Simulation summary

1. H-terminated Si(100)-(2×1) (initially one H per dimer atom) with 6.8 H atoms per nm² replaced by Cl, recoil ejection of SiCl from the surface, 1.18 nm² cell, 0 K, initial velocity along the outward normal given to the whole SiCl unit, which is anchored by 3 Si-Si bonds and whose Si sits 1.94 Å below the top atom: r2SCAN molecular dynamics (remark: this method missed its lab check on differences between elements' cohesive energies; the threshold for a recoil of one of its atoms alone could be quite different) recoil energy threshold 9.29 eV, ratio of the recoil energy threshold to the removal energy with atoms held fixed 1.49
2. bare monoclinic ZrO2(-111), recoil ejection of O from the surface, kick along the outward normal to the O atom, which has 2 O-Zr bonds to the surface and is outermost, 1.33 nm² cell at 0 K: r2SCAN molecular dynamics (remark: not checked against measurements) recoil energy threshold 10.3 eV, ratio of the recoil energy threshold to the removal energy with atoms held fixed 1.09
3. (2×1)-reconstructed Si0.5Ge0.5(100) surface with one H bonded to each dimer atom and 0.8 HF per nm² added afterward, recoil ejection of F from the surface, F bonded to 1 surface Si atom and 0.76 Å lower than the highest atom, initial velocity along the outward normal, 1.22 nm² supercell, T = 0 K: r2SCAN molecular dynamics (remark: not checked against measurements) recoil energy threshold 8.11 eV, ratio of the recoil energy threshold to the removal energy with atoms held fixed 1.36
4. F/Cu(111) at a coverage of 9.1 atoms/nm², recoil ejection of CuF from the surface, kick along the outward normal to the group CuF as a whole with ligands that it shared with its neighbours, which has 9 Cu-Cu, 1 Cu-F and 2 F-Cu bonds to the surface and whose Cu lies 1.33 Å below the highest atom, 0.66 nm² cell at 0 K: r2SCAN molecular dynamics (remark: this method missed its lab check on differences between elements' cohesive energies; may be off, as the trajectory didn't conserve energy well; it probably has to squeeze past another atom; the threshold for a recoil of one of its atoms alone could be quite different) recoil energy threshold 5.96 eV, ratio of the recoil energy threshold to the removal energy with atoms held fixed 1.22
5. α-cristobalite SiO2(101) surface with 4.9 Cl atoms per nm², recoil ejection of O from the surface, O atom 1.87 Å below the topmost atom, with 2 O-Si bonds to the surface, recoil along the outward surface normal, 1.63 nm² cell, 0 K: r2SCAN molecular dynamics (remark: not checked against measurements) recoil energy threshold 11.0 eV, ratio of the recoil energy threshold to the removal energy with atoms held fixed 1.17
6. bare (-111)-oriented monoclinic HfO2 surface, recoil ejection of O from the surface, kick 25° from the outward normal at a random open azimuth to the O atom, which has 2 O-Hf bonds to the surface and is outermost, 1.31 nm² cell at 0 K: r2SCAN molecular dynamics (remark: not checked against measurements) recoil energy threshold 10.9 eV, ratio of the recoil energy threshold to the removal energy with atoms held fixed 1.11
7. β-Si3N4(0001) with 6.0 NH2 and 6.0 NH per nm², then modified (added HCl: 0.7 per nm²), recoil ejection of Cl from the surface, kick along the outward normal to the Cl atom, which has no covalent bonds to the surface and is outermost, 1.50 nm² cell at 0 K: r2SCAN molecular dynamics (remark: not checked against measurements; it's an ion on the surface but leaves neutral, so this includes moving an electron) recoil energy threshold 5.67 eV, ratio of the recoil energy threshold to the removal energy with atoms held fixed 1.04
8. bare α-Al2O3(1-102), recoil ejection of Al from the surface, Al atom 0.41 Å below the topmost atom, with 5 Al-O bonds to the surface, recoil along the outward surface normal, 1.22 nm² cell, 0 K: r2SCAN molecular dynamics (remark: not checked against measurements) recoil energy threshold 19.6 eV, ratio of the recoil energy threshold to the removal energy with atoms held fixed 1.24
9. bare TiN(100), recoil ejection of Ti from the surface, kick along the outward normal to the Ti atom, which has 5 Ti-N bonds to the surface and lies 0.16 Å below the highest atom, 0.71 nm² cell at 0 K: r2SCAN molecular dynamics (remark: not checked against measurements; the free atom's calculated spin isn't the real one's) recoil energy threshold 9.03 eV, ratio of the recoil energy threshold to the removal energy with atoms held fixed 0.97